crystal & case & theory & remark & result \\
\hline
amorphous In-Zn oxide (In:Zn = 2:1) & In atom (with a share of the trapped electrons; neighbours O at 2.12, 2.13, 2.22 and 2.25 Å; nearest metal In at 2.85 Å; 1.96 Å from the defect) at an O vacancy (charge 0; the missing O was bonded to 3 In and 1 Zn; nearest metals In at 2.0 Å, In at 2.1 Å, In at 2.5 Å, Zn at 2.8 Å and In at 3.0 Å) & LAK on r2SCAN geometries & such values missed their lab check, which had only other elements; a learned potential made the glass; it may ionize in a larger cell; the sign means little, as η is near 1 & quadrupole coupling C_Q of ¹¹⁵In 171 MHz; field-gradient asymmetry η 0.96 \\
amorphous 10:1:1 indium-gallium-zinc oxide & In atom (neighbours O at 2.07, 2.09, 2.13, 2.16 and 2.17 Å; nearest metal Zn at 3.21 Å; 2.67 Å from the defect) at interstitial H (charge +1; as a hydroxyl; nearest metals In at 2.7 Å, In at 2.7 Å, In at 2.9 Å, Zn at 3.1 Å and In at 3.1 Å) & r²SCAN & such values missed their lab check, which had only other elements; a learned potential made the glass; the sign means little, as η is near 1 & quadrupole coupling C_Q of ¹¹⁵In -59 MHz; field-gradient asymmetry η 0.90 \\
amorphous 3:1:1 indium-gallium-zinc oxide & In atom (bonded to 4 O; to 5 O without the defect; 2.46 Å from the defect) at an O vacancy holding two H (charge +2; as one H on metal and a hydroxyl; the missing O was bonded to 4 In; nearest metals In at 2.1 Å, In at 2.5 Å, In at 2.6 Å, In at 3.1 Å and In at 3.7 Å) & LAK on r2SCAN geometries & such values missed their lab check, which had only other elements; a learned potential made the glass & quadrupole coupling C_Q of ¹¹⁵In -276 MHz \\
amorphous In-Ga mixed oxide with a molar In-to-Ga ratio of 1:1 & In atom (with a share of the trapped electrons; neighbours O at 2.24, 2.25, 2.29, 2.31 and 2.61 Å; nearest metal Ga at 3.15 Å; 1.74 Å from the defect) at an O vacancy (charge 0; the missing O was bonded to 3 In and 1 Ga; nearest metals In at 1.7 Å, In at 2.0 Å, In at 2.4 Å, Ga at 2.4 Å and Ga at 3.4 Å) & HSE06 on r2SCAN geometries & such values missed their lab check, which had only other elements; a learned potential made the glass & quadrupole coupling C_Q of ¹¹⁵In -59 MHz; field-gradient asymmetry η 0.57 \\
amorphous In-Ga-Zn oxide (In:Ga:Zn = 1:4:1) & In atom (bonded to 5 O; 2.91 Å from the defect) at interstitial H (charge -1; as a hydroxyl; nearest metals Ga at 2.5 Å, Ga at 2.5 Å, Ga at 2.7 Å, Ga at 2.9 Å and Zn at 2.9 Å) & LAK on r2SCAN geometries & such values missed their lab check, which had only other elements; a learned potential made the glass; metals trap two of the electrons, and in HSE06 such forms are almost never as stable as charge +1; includes a lasting rearrangement of the glass & quadrupole coupling C_Q of ¹¹⁵In -237 MHz \\
amorphous In-Ga mixed oxide with a molar In-to-Ga ratio of 2:1 & In atom (bonded to 6 O; 3.46 Å from the defect) at interstitial H (charge +1; as a hydroxyl; nearest metals Ga at 2.6 Å, In at 2.7 Å, In at 2.8 Å, In at 2.8 Å and Ga at 3.1 Å) & r²SCAN & such values missed their lab check, which had only other elements; a learned potential made the glass & quadrupole coupling C_Q of ¹¹⁵In 303 MHz; field-gradient asymmetry η 0.66 \\
amorphous In-Zn mixed oxide with a molar In-to-Zn ratio of 5:1 & In atom (bonded to 5 O; 3.60 Å from the defect) at an O vacancy (charge +2; the missing O was bonded to 2 In and 1 Zn; nearest metals Zn at 2.3 Å, In at 2.3 Å, In at 2.5 Å, Zn at 3.0 Å and Zn at 3.1 Å) & LAK on r2SCAN geometries & such values missed their lab check, which had only other elements; a learned potential made the glass; the sign means little, as η is near 1 & quadrupole coupling C_Q of ¹¹⁵In 204 MHz \\
amorphous In-Zn oxide (In:Zn = 1:2) & In atom (with a share of the trapped electrons; neighbours O at 2.11, 2.16 and 2.39 Å; nearest metal In at 3.10 Å; 3.88 Å from the defect) at an O vacancy holding one H (charge -1; as H on metal; the missing O was bonded to 2 In and 2 Zn; nearest metals Zn at 1.9 Å, In at 2.1 Å, Zn at 2.4 Å, In at 2.5 Å and Zn at 2.9 Å) & LAK on r2SCAN geometries & such values missed their lab check, which had only other elements; a learned potential made the glass; it may ionize in a larger cell; metals trap two of the electrons, and in HSE06 such forms are almost never as stable as charge +1; includes a lasting rearrangement of the glass & quadrupole coupling C_Q of ¹¹⁵In 323 MHz; field-gradient asymmetry η 0.64 \\
amorphous In-Ga mixed oxide with a molar In-to-Ga ratio of 3:1 & In atom (bonded to 6 O at 2.10 to 2.33 Å), quenched structure 7, no defects & r2SCAN with semicore states & such values missed their lab check, which had only other elements; a learned potential made the glass & quadrupole coupling C_Q of ¹¹⁵In 255 MHz \\
amorphous In2O3 & In atom (bonded to 5 O; 2.80 Å from the defect) at interstitial H (charge -1; as a hydroxyl; nearest metals In at 2.3 Å, In at 2.7 Å, In at 2.7 Å, In at 2.8 Å and In at 3.1 Å) & r²SCAN & such values missed their lab check, which had only other elements; a learned potential made the glass; it may ionize in a larger cell; metals trap two of the electrons, and in HSE06 such forms are almost never as stable as charge +1; includes a lasting rearrangement of the glass & quadrupole coupling C_Q of ¹¹⁵In 165 MHz; field-gradient asymmetry η 0.74 \\
amorphous In-Ga-Zn oxide (In:Ga:Zn = 2:1:2) & In atom (bonded to 5 O; 3.19 Å from the defect) at an O vacancy (charge +2; the missing O was bonded to 2 In, 1 Ga and 1 Zn; nearest metals Ga at 2.1 Å, Zn at 2.4 Å, In at 2.4 Å, In at 2.7 Å and Ga at 3.0 Å) & LAK on r2SCAN geometries & such values missed their lab check, which had only other elements; a learned potential made the glass; includes a lasting rearrangement of the glass; the sign means little, as η is near 1 & quadrupole coupling C_Q of ¹¹⁵In 174 MHz \\
amorphous 3:2:1 indium-gallium-zinc oxide & In atom (bonded to 6 O at 2.16 to 2.29 Å), quenched structure 3, no defects & r2SCAN with semicore states & such values missed their lab check, which had only other elements; a learned potential made the glass & quadrupole coupling C_Q of ¹¹⁵In -185 MHz \\